threefold-coordinated Ge with two Si and one Ge neighbours and an unpaired dangling bond, near SiO2 on relaxed Si0.5Ge0.5(001), 0.5 Å into the Si0.5Ge0.5 from interface 2, total charge 0, reaction: Ge• + HF → Ge-F + H | LC-ωPBE (remark: one path at one site in one model; not checked against measurements) | reaction energy at infinite separation of reactants and products: 0.99 eV
threefold-coordinated Ge with two Si and one Ge neighbours and an unpaired dangling bond, near SiO2 on relaxed Si0.75Ge0.25(001), 0.9 Å into the Si0.75Ge0.25 from interface 1, total charge 0, reaction: Ge• + HCl → Ge-Cl + H | HSE06 hybrid DFT (remark: one path at one site in one model; an end point may not be fully relaxed; not checked against measurements) | reaction energy at infinite separation of reactants and products: 1.27 eV
Si DB backed by three Si atoms near the Si(001)/Al2O3 interface, 0.5 Å into the Si from interface 2, the lower (001) face of Si against Al2O3, total charge 0, reaction: Si• + H2 → Si-H + H | r2SCAN+rVV10 (remark: one path at one site in one model; the same calculation in HSE06 missed its lab check) | reaction energy at infinite separation of reactants and products: 1.15 eV
threefold-coordinated N with a dangling bond (bonded to three Ga) near the HfO2/GaN(0001) interface, 1.2 Å into the GaN from interface 2, the N face, (000-1), of GaN against HfO2, total charge 0, reaction: N• + H2 → N-H + H | HISS (remark: one path at one site in one model; not checked against measurements) | reaction energy at infinite separation of reactants and products: -0.20 eV
Si DB backed by three Si atoms near the Si(001)/HfSiO4 interface, 0.6 Å into the Si from interface 1, the upper (001) face of Si against HfSiO4, total charge 0, reaction: Si• + HCl → Si-Cl + H | LC-ωPBE (remark: one path at one site in one model; not checked against measurements) | reaction energy at infinite separation of reactants and products: 1.06 eV
Ge dangling bond back-bonded to three Ge atoms near the nitrided GeO2/Ge(001) interface, 0.9 Å into the Ge from interface 2, total charge 0, reaction: Ge• + H2 → Ge-H + H | HISS (remark: one path at one site in one model; not checked against measurements) | reaction energy at infinite separation of reactants and products: 1.53 eV
a Ge dangling bond (backed by two Si and one Ge) near the interface of SiO2 on relaxed Si0.25Ge0.75(001), 1.4 Å into the Si0.25Ge0.75 from interface 1, total charge 0, reaction: Ge• + HCl → Ge-Cl + H | HISS (remark: one path at one site in one model; not checked against measurements) | reaction energy at infinite separation of reactants and products: 1.53 eV
a Ga dangling bond (backed by two As and one O) near the interface of Al2O3 on Ga-terminated GaAs(001), 0.5 Å into the GaAs from interface 2, the lower cation-terminated (001) face of GaAs against Al2O3, total charge 0, reaction: Ga• + HF → Ga-F + H | r2SCAN+rVV10 (remark: one path at one site in one model; not checked against measurements) | reaction energy at infinite separation of reactants and products: 0.27 eV
Al DB with three N back bonds near the Si3N4/Al0.25Ga0.75N interfaces on the polar faces, 0.7 Å into the Al0.25Ga0.75N from interface 1, the metal face, (0001), of Al0.25Ga0.75N against Si3N4, total charge 0, reaction: Al• + H2 → Al-H + H | LC-ωPBE (remark: one path at one site in one model; not checked against measurements) | reaction energy at infinite separation of reactants and products: 0.78 eV
threefold-coordinated Si atom (O_3≡Si•) near the interface of SiO2 on Si(001) (model 4), 3.3 Å into the amorphous SiO2 from interface 1, total charge 0, reaction: Si• + HF → Si-F + H | HSE06 hybrid DFT (remark: one path at one site in one model; not checked against measurements) | reaction energy at infinite separation of reactants and products: -0.96 eV
Si DB with N_2O backbonding near the Si2N2O/Si(001) interface, 3.4 Å into the amorphous Si2N2O from interface 2, total charge 0, reaction: Si• + HF → Si-F + H | HISS (remark: one path at one site in one model; an end point may not be fully relaxed; not checked against measurements) | reaction energy at infinite separation of reactants and products: -0.09 eV
an As dangling bond (backed by one As, one Ga and one In) near the interface of Al2O3 on As-terminated In0.5Ga0.5As(001), 1.3 Å into the In0.5Ga0.5As from interface 1, the upper As-terminated (001) face of In0.5Ga0.5As against Al2O3, total charge 0, reaction: As-H + HCl → As-Cl + H2 | HSE06 hybrid DFT (remark: one path at one site in one model; not checked against measurements) | reaction energy at infinite separation of reactants and products: 0.21 eV
Si DB (back bonds: 2 Ge, 1 O) near the HfO2/SiO2/Si0.75Ge0.25(001) interface (Si0.75Ge0.25 pseudomorphic to Si), 0.4 Å into the Si0.75Ge0.25 from interface 4, the lower (001) face of Si0.75Ge0.25 against SiO2, total charge 0, reaction: Si-H + HCl → Si-Cl + H2 | HISS (remark: one path at one site in one model; not checked against measurements) | reaction energy at infinite separation of reactants and products: -0.72 eV
a Si dangling bond (backed by one Ge, one O and one Si) near the interface of HfO2/SiO2 on Si0.5Ge0.5(001) strained to Si, 0.4 Å into the Si0.5Ge0.5 from interface 4, the lower (001) face of Si0.5Ge0.5 against SiO2, total charge 0, reaction: Si• + H2 → Si-H + H | RPBE (remark: one path at one site in one model; the same calculation in HSE06 missed its lab check) | reaction energy at infinite separation of reactants and products: 1.10 eV